wurtzite BeO, point defect P_O
functional: DD-RSH-CAM
remark: this method missed its lab check on levels
zero-phonon line (ZPL) for electron capture at q = 0: 5.93 eV
Franck–Condon shift for electron capture at charge 0: 1.21 eV
avg. phonon energy (e⁻ capture at q = 0): 113 meV
lower bound on the electron–phonon coupling strength (Huang–Rhys S) for electron capture at defect charge 0: 10.7
classical NMP barrier (e⁻ capture, initial charge state 0): 4.62 eV
emission peak energy for radiative electron capture in charge state 0: 4.72 eV